We ran HSE06 on a sheet of H4FeMnO4 (P2/m) (1 layer) (remark: not the ground state) and found that its computed energy gap is 1.67 eV.
When TaWC(11-20) (P3m1) (slab thickness = 4.6 Å) is calculated with PBE, the E_vac − EF is 3.80 eV.